Computed values

## otherwise chlorine-covered, 2×1-reconstructed (001) surface of silicon, reaction Br* + H* → HBr(g) (recombinative desorption) at the two atoms of one dimer (Si-Br and Si-H), calculated in a cell of 2.36 square nanometers
HSE06-D3(BJ)//r2SCAN+rVV10 results
remark: r2SCAN+rVV10 missed its lab check on barriers; the saddle may be that of another motion
activation barrier: 2.52 eV
reverse barrier (from the adsorbed products): 0.13 eV
overall barrier (largest rise from any state to a later one, desorption included): 3.11 eV

## model SiOCH: methylated a-SiO2, 2.8 Si-CH3 nm⁻², 1.4 OH nm⁻², reaction hexyne → C6H10(CH3)* (in which the surface's Si-C bond parts, with what it took from the surface in brackets; hexyne = 3-hexyne), cell footprint 1.45 nm²
r2SCAN+rVV10 results
remark: this method missed its lab check on barriers; one patch of a glass that a learned potential made; the slab may have a lower form
activation barrier (from the adsorbed state): 3.61 eV
transition-state energy (relative to the separated reactants): 2.85 eV

## (0001) surface of β-Si3N4 with 6.0 NH2 nm⁻² and 6.0 NH nm⁻², etch step (*N)SiF3 + H2O(g) + H2O(g) → *NH + H2O(g) + SiF3(OH)(g) (H2O breaking the last Si-N back bond, with a second H2O as the proton's relay; once the site has reacted with 2 HF; the site also has a dative bond), simulation cell with a 1.50 nm² cross-section parallel to the surface
rev-vdW-DF2//r2SCAN+rVV10 results
remark: r2SCAN+rVV10 missed its lab check on barriers; a higher saddle may lie on the way; other bonds change too; the reference surface relaxed to a lower form
activation barrier (from the adsorbed state): 0.98 eV
transition-state energy (relative to the separated reactants): -0.09 eV

## otherwise clean 1 ML Ge/Si(001)-(2×1), reaction SiH2* → Si* + H2(g) (elimination from an adsorbed fragment; the group's H leaves with one of its own H atoms) bridging neighbouring atoms of two dimers in one row (Ge and Ge), cell cross-section 2.36 nm² parallel to the surface
HSE06-D3(BJ)//r2SCAN+rVV10 results
remark: not checked against measurements; the reference surface relaxed to a lower form
activation barrier: 1.99 eV
reverse barrier (from the adsorbed products): 0.92 eV

## OH-terminated a-WO3 (4.1 OH/nm²) as a model for tungsten native oxide, reaction O-H* + HfCl4 → O-HfCl3* + HCl, cell footprint 1.46 nm²
ωB97M-V//r2SCAN+rVV10 results
remark: r2SCAN+rVV10 missed its lab check on barriers; one patch of a glass that a learned potential made
activation barrier (from the adsorbed state): 0.53 eV
transition-state energy (relative to the separated reactants): -0.71 eV

## clean Ge(001)-(2×1) apart from the reaction site, reaction Cl* + H* → HCl(g) (recombinative desorption) at neighbouring atoms of two dimers in one row (Ge-Cl and Ge-H), cell cross-section 2.56 nm² parallel to the surface
r2SCAN+rVV10 results
remark: this method missed its lab check on barriers
activation barrier: 1.39 eV
reverse barrier (from the adsorbed products): 0.01 eV
overall barrier (largest rise from any state to a later one, desorption included): 1.78 eV

## amorphous H12Si108 (a-Si:H, 10 at.% H), reaction Si-H + HF → Si-F + H2 of one molecule with one Si-H bond, for a typical Si–H bond of 1.5 Å, d(Si–H) = 1.50 Å and d(Si–Si) = 2.35, 2.36, 2.36 Å at the attacked Si, departing H coordinated to 1 Si
r2SCAN on r2SCAN+rVV10 geometries results
remark: barely checked against measurements; a learned potential made the glass; probably about 0.2 eV too low, to judge by coupled cluster on molecules
activation barrier (from the molecule's lowest state beside the bond): 1.57 eV

## α-AlF3(01-12) at its fivefold-coordinated site, ligand transfer F* + Al(CH3)3 → CH3* + AlF(CH3)2, which hands CH3 to a top Al atom (originally bonded to 5 F), simulation cell with a 1.92 nm² cross-section parallel to the surface
RPBE//r2SCAN+rVV10 results
remark: r2SCAN+rVV10 missed its lab check on barriers; a lower path may exist; no saddle was found
activation barrier (from the adsorbed state): 1.43 eV

## amorphous Al2O3 with 7.2 OH/nm², reaction O-H* + Si3H8 → O-SiH2(SiH3)* + SiH4, cell footprint 1.11 nm²
HSE06-D3(BJ)//r2SCAN+rVV10 results
remark: r2SCAN+rVV10 missed its lab check on barriers; a higher saddle may lie on the way; includes a surface proton's move; one patch of a glass that a learned potential made; other bonds change too; the slab has a lower form
activation barrier (from the adsorbed state): 1.02 eV

## clean monoclinic HfO2(-111), reaction HfCl4 → HfCl3* + Cl* (dissociative adsorption), cell cross-section 1.31 nm² parallel to the surface
RPBE//r2SCAN+rVV10 results
remark: r2SCAN+rVV10 missed its lab check on barriers; a lower path may exist
activation barrier (from the adsorbed state): 0.57 eV
transition-state energy (relative to the separated reactants): -0.46 eV
reverse barrier: 0.42 eV

## pristine (100) surface of TiN, reaction EtOH → OEt* + H* (by O-H scission, with the H going to the surface's N; EtOH = ethanol), cell footprint 1.16 nm²
r2SCAN+rVV10 results
remark: this method missed its lab check on barriers
activation barrier (from the adsorbed state): 0.35 eV
transition-state energy (relative to the separated reactants): -0.55 eV

## anatase TiO2(001) with a terminal hydroxyl coverage of 4.7 OH/nm², reaction OH* + aniline → NHPh* + H2O (surface group's replacement), cell cross-section 1.28 nm² parallel to the surface
HSE06-D3(BJ)//r2SCAN+rVV10 results
remark: not checked against measurements; the barrier may be largely the molecule's release from another site
activation barrier (from the adsorbed state): 1.30 eV
transition-state energy (relative to the separated reactants): 0.11 eV
reverse barrier (from the adsorbed products): 0.08 eV
overall barrier (largest rise from any state to a later one, desorption included): 1.47 eV

## surface-fluorinated β-Ga2O3(010), 11.6 F nm⁻², ligand transfer F* + TiCl4 → Cl* + TiFCl3, which hands Cl to a top Ga atom (originally bonded to 3 F and 2 O; already with 1 Cl in place of as many F), simulation cell with a 1.37 nm² cross-section parallel to the surface
HSE06-D3(BJ)//r2SCAN+rVV10 results
remark: r2SCAN+rVV10 missed its lab check on barriers; a higher saddle may lie on the way; a lower path may exist; the surface is metastable, as it has a lower form
activation barrier (from the adsorbed state): 0.77 eV
transition-state energy (relative to the separated reactants): -0.53 eV
reverse barrier (from the adsorbed products): 0.79 eV

## Cu2O(100) with 5.6 bridging OH per nm² (a model of copper's native oxide), reaction BuSH → SBu* + H* (by S-H scission; BuSH = butanethiol), 1.43 nm² cell
r2SCAN+rVV10 results
remark: this method missed its lab check on barriers
activation barrier (from the adsorbed state): 0.56 eV
transition-state energy (relative to the separated reactants): -0.22 eV

## otherwise hydrogen-terminated 4H-SiC(0001) surface with steps one bilayer high, reaction SiH3* + H* → SiH2* + H2(g) (elimination from an adsorbed fragment; the group's H leaves with the other site's H, and its Si atom bonds to that site) at two neighbouring atoms of a step's edge (C-SiH3 and C-H), cell cross-section 2.62 nm² parallel to the surface
ωB97M-V//r2SCAN+rVV10 results
remark: not checked against measurements
activation barrier (from the start of the path): 3.61 eV
reverse barrier (from the adsorbed products): 1.10 eV

## uncovered Ru(0001) surface, reaction SiH3* → SiH2* + H* (further dissociation; following SiH4 → SiH3* + H*; the grafted Si is bonded to three Ru of the surface), cell cross-section 1.01 nm² parallel to the surface
rev-vdW-DF2//r2SCAN+rVV10 results
remark: not checked against measurements; other bonds change too
activation barrier (from the start of the path): 0.01 eV
reverse barrier: 0.14 eV

## hydroxylated rutile SnO2 (110) surface with terminal and bridging OH densities of 4.7 and 4.7 nm⁻² respectively, reaction O-H* + O-GaMe2* → (O)2GaMe* + CH4 (later ligand exchange; following O-H* + GaMe3 → O-GaMe2* + CH4; the grafted Ga is bonded to one O and one OH of the surface), cell cross-section 1.29 nm² parallel to the surface
RPBE//r2SCAN+rVV10 results
remark: r2SCAN+rVV10 missed its lab check on barriers; other bonds change too; sensitive to the slab's thickness
activation barrier: 1.23 eV
reverse barrier (from the adsorbed products): 0.74 eV

## Cu(100), with half a layer of Cl in fourfold hollows (c(2×2)), reaction SiMe3(NMe2) → C5H14NSi* + H* (by C-H scission, with the H going to the surface's Cl; SiMe3(NMe2) = (dimethylamino)trimethylsilane), cell footprint 1.01 nm²
rev-vdW-DF2//r2SCAN+rVV10 results
remark: r2SCAN+rVV10 missed its lab check on barriers
activation barrier (from the adsorbed state): 1.94 eV
transition-state energy (relative to the separated reactants): 1.39 eV

## hydrogen-terminated Si(001)-2×1 surface, reaction Sn (second layer) + Si (top layer) → Sn (top layer) + Si (second layer) (direct exchange between the top two layers; the two bonded atoms swap places directly, with no adatom or vacancy to help), cell cross-section 2.36 nm² parallel to the surface
rev-vdW-DF2//r2SCAN+rVV10 results
remark: not checked against measurements
activation barrier: 2.77 eV
reverse barrier: 2.74 eV
overall barrier (largest rise from any state to a later one): 2.77 eV

## InN(0001)-(2×2):H with N adatoms, reaction Mg(C5H5)2(g) + H* → MgC5H5* + C5H6(g) (exchange with a surface group; the molecule's C atom bonds to the surface group's H atom, and the rest of the molecule stays on the surface) at a surface N adatom, cell cross-section 1.30 nm² parallel to the surface
r2SCAN+rVV10 results
remark: not checked against measurements; a barrierless path may exist; a higher saddle may lie on the way; the saddle covers only a later part of the step
activation barrier (from the adsorbed state): 1.52 eV
transition-state energy (relative to the separated reactants): 0.32 eV
reverse barrier (from the adsorbed products): 0.31 eV
overall barrier (largest rise from any state to a later one, desorption included): 1.95 eV